Compound, Symmetry, Theory, Calculated smallest direct gap [eV]
cristobalite-type BPO4, "I-4, no. 82", PBE+D3, 7.838